First-principles data

r2SCAN gives ZrMo3P4 (P-6m2) a net magnetization of 0.00 μ_B/atom. r²SCAN+rVV10 predicts that SiO2 (I4/m) has a net magnetization of 0.00 μ_B/atom. r2SCAN predicts that BiZn2O2(PO4) (Pnma) has a net magnetization of 0.00 μ_B/atom. r²SCAN+rVV10 predicts that HfTaC2 (P4/nmm) has a net magnetization of 0.00 μ_B/atom. r²SCAN+rVV10 predicts that AgBa$_2$LiPo$_4$ (P-4m2) has a net magnetization of 0.00 μ_B/atom. r²SCAN+rVV10 gives MoScO$_4$ (P-1) a net magnetization of 0.00 μ_B/atom. r2SCAN predicts that MoHf$_2$B$_2$ (Cmmm) has a net magnetization of 0.00 μ_B/atom. r2SCAN gives CuLaH$_3$ (Pm-3m) a net magnetization of 0.13 μ_B/atom. r²SCAN+D4 gives HgIBr (P4$_2$mc) a net magnetization of 0.00 μ_B/atom. r²SCAN+rVV10 gives LaPb$_3$Te$_4$ (Pm-3m) a net magnetization of 0.00 μ_B/atom. r2SCAN predicts that Sr2LaNi (Cmcm) has a net magnetization of 0.00 μ_B/atom. r2SCAN gives ordered Ba$_{0.5}$Sr$_{0.5}$Cu (P6$_3$mc) a net magnetization of 0.00 μ_B/atom.